DFT results

Task: estimate the r²SCAN result for VCuO3F (P-1).
Answer: average frequency weighted by the Cu partial VDOS 202 cm-1, average frequency weighted by the V partial VDOS 365 cm-1, average frequency weighted by the O partial VDOS 455 cm-1 and average frequency weighted by the F partial VDOS 297 cm-1

Q: What does r²SCAN give for Mg2BaF6 (P4/mmm)?
A: The average frequency weighted by the Ba partial VDOS is 119 cm-1, the average frequency weighted by the Mg partial VDOS is 334 cm-1 and the average frequency weighted by the F partial VDOS is 273 cm-1.

Task: estimate the r2SCAN+rVV10 result for ordered Hg0.5Zn0.5Te (P-4m2).
Answer: average frequency weighted by the Hg partial VDOS 62 cm-1, average frequency weighted by the Zn partial VDOS 133 cm-1 and average frequency weighted by the Te partial VDOS 113 cm-1

Task: estimate the r2SCAN+U result for potassium tetrafluorocobaltate(II) (C2/m).
Answer: DOS-weighted average phonon frequency ω_av 207 cm-1, Debye temperature θ_D from the average phonon frequency 396 K, width of the largest phonon bandgap 0 cm-1, zero-point vibrational energy (ZPVE) 38.4 meV atom⁻¹ and specific heat at constant volume at 298 K 0.742 J/(g K)

Q: What does r²SCAN give for grossite (calcium dialuminate)?
A: The average frequency weighted by the Ca partial VDOS is 236 cm-1, the average frequency weighted by the Al partial VDOS is 469 cm-1 and the average frequency weighted by the O partial VDOS is 493 cm-1.

Task: estimate the r²SCAN result for Sr2Li3C6O6N6F (P63/m).
Answer: average frequency weighted by the Li partial VDOS 340 cm-1, average frequency weighted by the Sr partial VDOS 124 cm-1, average frequency weighted by the C partial VDOS 990 cm-1, average frequency weighted by the O partial VDOS 514 cm-1, average frequency weighted by the N partial VDOS 714 cm-1 and average frequency weighted by the F partial VDOS 267 cm-1

Task: estimate the r²SCAN result for PdK2S2 (Immm).
Answer: average frequency weighted by the K partial VDOS 117 cm-1, average frequency weighted by the Pd partial VDOS 149 cm-1 and average frequency weighted by the S partial VDOS 226 cm-1

Task: estimate the r2SCAN+rVV10 result for palladium nitrate (P21/c).
Answer: average frequency weighted by the Pd partial VDOS 190 cm-1, average frequency weighted by the N partial VDOS 920 cm-1 and average frequency weighted by the O partial VDOS 518 cm-1

Task: estimate the r2SCAN+rVV10 result for TeSe3O (P1).
Answer: average frequency weighted by the Te partial VDOS 138 cm-1, average frequency weighted by the Se partial VDOS 132 cm-1 and average frequency weighted by the O partial VDOS 384 cm-1

Task: estimate the r2SCAN+U result for CoNi2TeO6 (R3).
Answer: average frequency weighted by the Ni partial VDOS 229 cm-1, average frequency weighted by the Co partial VDOS 199 cm-1, average frequency weighted by the Te partial VDOS 256 cm-1 and average frequency weighted by the O partial VDOS 466 cm-1

Q: What does r²SCAN give for full-Heusler CrRu2Ge?
A: The average frequency weighted by the Ru partial VDOS is 192 cm-1, the average frequency weighted by the Cr partial VDOS is 256 cm-1 and the average frequency weighted by the Ge partial VDOS is 196 cm-1.

Q: What does r²SCAN give for BaVO2(AsO4) (P21/c)?
A: The average frequency weighted by the Ba partial VDOS is 93 cm-1, the average frequency weighted by the V partial VDOS is 365 cm-1, the average frequency weighted by the As partial VDOS is 324 cm-1 and the average frequency weighted by the O partial VDOS is 450 cm-1.

Task: estimate the r2SCAN+U+rVV10 result for γ-FeO(OH) (Cmc21).
Answer: average frequency weighted by the Fe partial VDOS 248 cm-1, average frequency weighted by the O partial VDOS 441 cm-1 and average frequency weighted by the H partial VDOS 1622 cm-1

Q: What does r²SCAN give for CuO (P42/mmc)?
A: The average frequency weighted by the Cu partial VDOS is 216 cm-1 and the average frequency weighted by the O partial VDOS is 449 cm-1.

Q: What does r2SCAN+U give for SrNi2V2O8 (I41cd)?
A: The average frequency weighted by the Sr partial VDOS is 105 cm-1, the average frequency weighted by the Ni partial VDOS is 220 cm-1, the average frequency weighted by the V partial VDOS is 420 cm-1 and the average frequency weighted by the O partial VDOS is 441 cm-1.

Task: estimate the r²SCAN result for Zr3O (R-3c).
Answer: average frequency weighted by the Zr partial VDOS 170 cm-1 and average frequency weighted by the O partial VDOS 411 cm-1